Formula & Case & Method & Remark & Result \\
\hline
Zn$_{2}$SnO$_{4}$ (P$_{4122}$) doped with Ti on 3.12% of the Zn sites (7.7×10²⁰ cm⁻³) & uncharged dopants in a regular array, each next to 6 oxygen atoms, r2SCAN lattice as before doping, SOC ignored & r²SCAN & not checked against measurements & ε$_{F}$ − ε$_{c}$ for rigid undoped-host bands at matched electron concentration 0.966 eV; density of states at the Fermi energy for a rigid-band model of the pristine host with equal electron density 1.5e+21 per eV per cm³ \\
ZnO (P63mc) with V on 6.25% of the Zn sites (2.6×10²¹ cm⁻³) & periodic array of neutral dopants, at the undoped r2SCAN lattice, no spin-orbit coupling & LAK on r2SCAN geometries & not checked against measurements & fraction of the conduction band edge state on vanadium 2.1 %; E$_{c}$(minority spin) − E$_{c}$(majority spin) 0.034 eV \\